Computed values

Task: estimate the r2SCAN meta-GGA result for CuPt-ordered Ga2AsP in R3m.
Answer: longitudinal piezoelectric e constant maximised over direction 0.23 C/m², maximum longitudinal piezoelectric strain coefficient 1.7 pC/N, highest piezoelectric d constant for shear deformation 3.0 pC/N, magnitude of the piezoelectric charge constant under hydrostatic pressure 0.1 pC/N, max. longitudinal piezo voltage constant g 15.8 mV m/N and highest thickness coupling coefficient k_t² 0.3 %

Task: estimate the r2SCAN meta-GGA result for Al₁₀Si₂O₁₉ in Pm, monoclinic.
Answer: longitudinal piezoelectric e constant maximised over direction 0.39 C/m², maximum longitudinal piezoelectric strain coefficient 4.1 pC/N, highest piezoelectric d constant for shear deformation 4.6 pC/N, magnitude of the piezoelectric charge constant under hydrostatic pressure 2.1 pC/N, max. longitudinal piezo voltage constant g 74.8 mV m/N and highest thickness coupling coefficient k_t² 2.0 %

Q: What does r2SCAN+U and HSE06 give for MgNiAl₄O₈ in R3m, rhombohedral?
A: The longitudinal piezoelectric e constant maximised over direction is 0.39 C/m², the maximum longitudinal piezoelectric strain coefficient is 1.3 pC/N, the highest piezoelectric d constant for shear deformation is 2.3 pC/N, the magnitude of the piezoelectric charge constant under hydrostatic pressure is 0.3 pC/N, the max. longitudinal piezo voltage constant g is 17.2 mV m/N and the highest thickness coupling coefficient k_t² is 0.5 %.

Q: What does r2SCAN meta-GGA give for YScO₃ in P6₃cm, hexagonal?
A: The longitudinal piezoelectric e constant maximised over direction is 0.38 C/m², the maximum longitudinal piezoelectric strain coefficient is 1.5 pC/N, the highest piezoelectric d constant for shear deformation is 1.3 pC/N, the magnitude of the piezoelectric charge constant under hydrostatic pressure is 1.1 pC/N, the max. longitudinal piezo voltage constant g is 8.7 mV m/N and the highest thickness coupling coefficient k_t² is 0.3 %.

Task: estimate the r2SCAN+U and HSE06 result for GeVO₄ in I4₁md, tetragonal.
Answer: longitudinal piezoelectric e constant maximised over direction 1.50 C/m², maximum longitudinal piezoelectric strain coefficient 4.3 pC/N, highest piezoelectric d constant for shear deformation 5.3 pC/N, magnitude of the piezoelectric charge constant under hydrostatic pressure 0.7 pC/N, max. longitudinal piezo voltage constant g 19.4 mV m/N and highest thickness coupling coefficient k_t² 2.0 %

Q: What does r2SCAN+U and HSE06 give for NbV₃O₈ in Cm, monoclinic?
A: The longitudinal piezoelectric e constant maximised over direction is 0.88 C/m², the maximum longitudinal piezoelectric strain coefficient is 5.0 pC/N, the highest piezoelectric d constant for shear deformation is 7.8 pC/N, the magnitude of the piezoelectric charge constant under hydrostatic pressure is 1.9 pC/N, the max. longitudinal piezo voltage constant g is 38.5 mV m/N and the highest thickness coupling coefficient k_t² is 2.4 %.

Q: What does r2SCAN+rVV10 and r2SCAN give for BaTaNbS6 in P3?
A: The longitudinal piezoelectric e constant maximised over direction is 0.72 C/m², the maximum longitudinal piezoelectric strain coefficient is 16.8 pC/N, the highest piezoelectric d constant for shear deformation is 21.5 pC/N, the magnitude of the piezoelectric charge constant under hydrostatic pressure is 24.0 pC/N, the max. longitudinal piezo voltage constant g is 113 mV m/N and the highest thickness coupling coefficient k_t² is 9.5 %.

Q: What does r2SCAN meta-GGA give for Ca₈PtN₄ in F4̄3m, cubic?
A: The longitudinal piezoelectric e constant maximised over direction is 0.39 C/m², the maximum longitudinal piezoelectric strain coefficient is 11.2 pC/N, the highest piezoelectric d constant for shear deformation is 19.4 pC/N, the magnitude of the piezoelectric charge constant under hydrostatic pressure is 0.0 pC/N, the max. longitudinal piezo voltage constant g is 63.4 mV m/N and the highest thickness coupling coefficient k_t² is 1.2 %.

Q: What does r2SCAN and HSE06 give for Gd₃FeAlS₇ in P6₃, hexagonal?
A: The longitudinal piezoelectric e constant maximised over direction is 1.04 C/m², the maximum longitudinal piezoelectric strain coefficient is 14.4 pC/N, the highest piezoelectric d constant for shear deformation is 15.2 pC/N, the magnitude of the piezoelectric charge constant under hydrostatic pressure is 5.4 pC/N, the max. longitudinal piezo voltage constant g is 91.8 mV m/N and the highest thickness coupling coefficient k_t² is 7.0 %.

Q: What does r2SCAN meta-GGA give for Zn₄SeS₃ in P4̄3m, cubic?
A: The longitudinal piezoelectric e constant maximised over direction is 0.10 C/m², the maximum longitudinal piezoelectric strain coefficient is 1.1 pC/N, the highest piezoelectric d constant for shear deformation is 1.9 pC/N, the magnitude of the piezoelectric charge constant under hydrostatic pressure is 0.0 pC/N, the max. longitudinal piezo voltage constant g is 14.0 mV m/N and the highest thickness coupling coefficient k_t² is 0.1 %.

Q: What does r2SCAN meta-GGA give for Ga₂Se₂S in Cc, monoclinic?
A: The longitudinal piezoelectric e constant maximised over direction is 0.18 C/m², the maximum longitudinal piezoelectric strain coefficient is 2.8 pC/N, the highest piezoelectric d constant for shear deformation is 6.5 pC/N, the magnitude of the piezoelectric charge constant under hydrostatic pressure is 2.4 pC/N, the max. longitudinal piezo voltage constant g is 33.2 mV m/N and the highest thickness coupling coefficient k_t² is 0.4 %.

Q: What does r2SCAN+U and HSE06 give for NiIrSbO6 in P42nm?
A: The longitudinal piezoelectric e constant maximised over direction is 0.14 C/m², the maximum longitudinal piezoelectric strain coefficient is 0.6 pC/N, the highest piezoelectric d constant for shear deformation is 1.4 pC/N, the magnitude of the piezoelectric charge constant under hydrostatic pressure is 0.0 pC/N, the max. longitudinal piezo voltage constant g is 4.3 mV m/N and the highest thickness coupling coefficient k_t² is 0.0 %.